First-principles data

When triclinic La₄TiV₂O₁₂ (lanthanum titanium vanadium oxide) (space group No. 1) is calculated with PBE+U, the maximum local spin moment is 0.980 μB.
When cubic YMn₄Ni₃O₁₂ (yttrium manganese nickel oxide) (space group No. 204) is calculated with PBE+U, the maximum local spin moment is 3.350 μB.
When Fe2Rh3B2C2 (space group P63/mmc) is calculated with DFT-PBE, the maximum local spin moment is 0.370 μB.
We ran PBE+U on monoclinic NaFe₃O₂F₆ (space group No. 14) and found that its maximum local spin moment is 4.350 μB.
When hexagonal Co₅Ge₃C (space group No. 193) is calculated with DFT-PBE, the maximum local spin moment is 0.290 μB.
When a sheet of V2S3Se (on the lattice of Mo2S3Se) is calculated with HSEsol, the maximum local spin moment is 1.157 μB.
We ran DFT-r2SCAN on orthorhombic BaCdCr₄O₈ (barium cadmium chromium oxide) (space group No. 44) and found that its maximum local spin moment is 2.890 μB.
When cubic perovskite potassium nickel trifluoride (+3% biaxial strain parallel to (001), zero out-of-plane strain) is calculated with DFT-HSE06, the maximum local spin moment is 1.763 μB. When unstrained KNiF3 (perovskite, Pm-3m) is measured, the ordered moment is 2.2 μB (for Ni).